## gaseous BrF4, name: bromine tetrafluoride
ωB97X-D3(BJ) results
q_Hirshfeld(Br): 0.71 e
net charge on each F atom from Hirshfeld population analysis: -0.18 e
Hirshfeld spin density on Br: 0.40
Hirshfeld spin population ρ_spin of each F: 0.15